First-principles data

compound & symmetry & system & functional & ionization potential [eV] \\
\hline
lithium zinc nitride (Li4ZnN2) & R-3m & (11-20) facet, 7.2-Å-thick slab & PBEsol & 3.9 \\
PdAgF4 & P21/c & (001) surface, 11.2 Å film & HISS+SOC & 8.3 \\
(100) F5 Fr2 O1 V1 surface & I4mm & 6.3-Å-thick slab & PBEsol & 7.4 \\
S2 Se4 Sn3 & - & two-dimensional structure & r2SCAN+D3(BJ) & 6.3 \\
beryllium cadmium telluride (BeCd3Te4) & I-42m & (100) facet, 15.7-Å-thick slab & vdW-DF3-opt2 & 5.6 \\
(110) ordered Sr0.2Ca0.8S surface & C2/m & 11.4-Å-thick slab & WC & 4.2 \\
strontium ruthenium iron oxide (SrRuFeO6) & P312 & (11-20) facet, 5.0-Å-thick slab & PBEsol & 5.6 \\
cesium potassium cadmium fluoride (CsK2CdF5) & Immm & (100) facet, 8.7-Å-thick slab & HSEsol & 7.1 \\